crystal & case & theory & remark & result \\
\hline
fivefold site of ScF$_3$(100) & ligand transfer F* + Zn(CH3)2 → CH3* + ZnF(CH3), which hands CH3 to a top Sc atom (originally bonded to 5 F), 1.62 nm² cell & ωB97M-V//r2SCAN+rVV10 & r2SCAN+rVV10 missed its lab check on barriers; no saddle was found; the product has a lower form & activation barrier (from the adsorbed state) 3.39 eV; overall barrier (largest rise from any state to a later one, desorption included) 3.39 eV \\
amorphous SiO2 with 4.1 OH per nm² & reaction O-H* + O-Nb(OEt)4* → (O)2Nb(OEt)3* + EtOH (later ligand exchange; following O-H* + Nb(OEt)5 → O-Nb(OEt)4* + EtOH; the grafted Nb is bonded to one O and one OH of the surface), 1.45 nm² cell & HSE06-D3(BJ)//r2SCAN+rVV10 with a ωB97M-V cluster correction & r2SCAN+rVV10 missed its lab check on barriers; one patch of a glass that a learned potential made & activation barrier 0.41 eV; reverse barrier (from the adsorbed products) 1.02 eV; overall barrier (largest rise from any state to a later one, desorption included) 1.42 eV \\
clean, fully strained Si$_{0.5}$Ge$_{0.5}$(001)-2×1, lattice-matched in plane to Si (strain −2.0%) & reaction BH3(g) → BH2* + H* (dissociative adsorption; BH2 goes to the Ge atom and H to the Si atom) at the two atoms of one dimer (bare Si and bare Ge), 2.36 nm² cell & r2SCAN+rVV10 & this method missed its lab check on barriers; one random arrangement of the alloy & activation barrier (from the adsorbed state) 0.11 eV; transition-state energy (relative to the separated reactants) -1.67 eV \\
(111) surface of germanium with every outermost atom terminated by a single hydrogen atom & etch step (*Ge)SiF3 → *GeF + SiF2(g) (SiF2 leaving), 1.25 nm² cell & r2SCAN+rVV10 & this method missed its lab check on barriers; the saddle may be that of another motion & activation barrier 2.88 eV; reverse barrier (from the adsorbed products) 0.16 eV; overall barrier (largest rise from any state to a later one, desorption included) 3.11 eV \\
β-Si3N4(0001) with 6.0 Cl and 6.0 NH per nm² & etch step (*N)SiCl3 + Cl2(g) → *NCl + SiCl4(g) (Cl2 breaking the last Si-N back bond; once the site has reacted with 2 HCl), 1.50 nm² cell & HSE06-D3(BJ)//r2SCAN+rVV10 with a CCSD(T) cluster correction & r2SCAN+rVV10 missed its lab check on barriers; a lower path may exist; includes the strain of a crowded layer & activation barrier (from the adsorbed state) 2.63 eV; transition-state energy (relative to the separated reactants) 2.41 eV; reverse barrier (from the adsorbed products) 3.46 eV; overall barrier (largest rise from any state to a later one, desorption included) 2.63 eV \\
(110) surface of silicon with every outermost atom terminated by a single hydrogen atom & etch step (*Si)(*SiH)SiF2 + HF(g) + NH3(g) → (*SiH)SiF3 + *SiH + NH3(g) (HF breaking the Si-Si back bond, with NH3 as the proton's relay; once the site has reacted with 1 HF), 1.25 nm² cell & RPBE//r2SCAN+rVV10 & r2SCAN+rVV10 missed its lab check on barriers & activation barrier (from the adsorbed state) 0.24 eV \\
amorphous ZrSiO4 & reaction Si-O + NH3 → Si-NH2 + H-O of one molecule with one Si-O bond, mean over 3 typical bonds & r2SCAN+rVV10 & barely checked against measurements; a learned potential made the glass; probably about 0.2 eV too low, to judge by coupled cluster on molecules; the search is unsure in glasses with a metal; includes the molecule's move from another atom, where it may react more easily; at some sites a higher saddle may lie on the way & activation barrier (from the molecule's lowest state beside the bond) 2.76 eV \\
bare anatase TiO$_2$ (001) slab & etch step *Ti + *OH + HCl(g) → *Ti-Cl + H2O(g) (HCl turning OH into H2O; once the site has reacted with 1 HCl), 1.28 nm² cell & RPBE//r2SCAN+rVV10 & not checked against measurements; a higher saddle may lie on the way; a lower path may exist; a spin crossing wasn't calculated; the path doesn't form the gaseous product; the saddle covers only a later part of the step; the surface is metastable, as it has a lower form & activation barrier (from the adsorbed state) 0.08 eV; transition-state energy (relative to the separated reactants) 0.25 eV \\